First-principles data

1. monoclinic NaZrPO$_{5}$ [C2/c]: r2SCAN meta-GGA volume per atom 12.8 Å³ per atom
2. Ag2ZnIn2Se4S [Cm]: DFT (PBEsol) volume per atom 25.5 Å³ per atom